Computed values

## amorphous AlF₃ model, reaction AlBr2* + F* → Al vacancy + AlFBr2(g) at a top Al atom (originally bonded to 5 F), 1.39 nm² cell
HSE06-D3(BJ)//r²SCAN+rVV10 results
remark: not checked against measurements; one site of one small amorphous model
desorption energy of the etch product: 3.65 eV

## clean amorphous HfO₂ surface, reaction Hf(hfac)4* + 4 H* (on O) → Hf vacancy holding 4 H + Hf(hfac)4(g) at a top Hf atom (originally bonded to 5 O), 1.19 nm² cell
HSE06-D3(BJ)//r²SCAN+rVV10 results
remark: not checked against measurements; a state may be metastable; crowded by its periodic images; one patch of a glass that a learned potential made
desorption energy of the etch product: 2.37 eV

## amorphous Al2O3 with 7.2 F per nm², reaction Al(TMEDA)* + 3 F* → Al vacancy + AlF3(TMEDA)(g) (TMEDA = tetramethylethylenediamine) at a top Al atom (originally bonded to 2 O and 2 F), 1.11 nm² cell
r²SCAN+rVV10 results
remark: not checked against measurements; one patch of a glass that a learned potential made; the surface is metastable, as it has a lower form
desorption energy of the etch product: 3.20 eV

## fluorinated w-ZnO(101̄0) (11.9 F/nm²), reaction Zn(CF3COO)* + F* → Zn vacancy + ZnF(CF3COO)(g) at a top Zn atom (originally bonded to 4 F and 1 O), 1.34 nm² cell
rev-vdW-DF2//r²SCAN+rVV10 results
remark: not checked against measurements; the surface is metastable, as it has a lower form
desorption energy of the etch product: 2.28 eV

## bare β-Ga2O3(010), reaction GaCl3(NH3)2* + 3 H* (on O) → Ga vacancy holding 3 H + GaCl3(NH3)2(g) at a top Ga atom (originally bonded to 3 O), 1.37 nm² cell
rev-vdW-DF2//r²SCAN+rVV10 results
remark: not checked against measurements; a state may be metastable; the surface is metastable, as it has a lower form
desorption energy of the etch product: 2.97 eV

## HfF₄(100), reaction Hf(tfac)* + 3 F* → Hf vacancy + HfF3(tfac)(g) (tfac = trifluoroacetylacetonate) at a top Hf atom (originally bonded to 6 F), 1.52 nm² cell
rev-vdW-DF2//r²SCAN+rVV10 results
remark: not checked against measurements
desorption energy of the etch product: 3.33 eV

## amorphous ZrF₄ model, reaction Zr(acac)2* + 2 F* → Zr vacancy + ZrF2(acac)2(g) at a top Zr atom (originally bonded to 6 F), 1.39 nm² cell
ωB97M-V//r²SCAN+rVV10 results
remark: not checked against measurements; a state may be metastable; crowded by its periodic images; one site of one small amorphous model
desorption energy of the etch product: 3.81 eV

## NiCl₂(101̄4) with an extra NiCl₂ formula unit, reaction Ni(hfac)2* → Ni(hfac)2(g) at the added Ni atom (originally bonded to 4 Cl), 1.44 nm² cell
RPBE//r²SCAN+rVV10 results
remark: not checked against measurements; a structure isn't fully relaxed; another spin state is close in energy; crowded by its periodic images
desorption energy of the etch product: -1.21 eV